At the DFT-r2SCAN level, Ti₂O [P4₂/mnm] (in the unit cell of Zr₂O) shows a mean distance from the Ti site to its 3 nearest neighbours of 2.286 Å.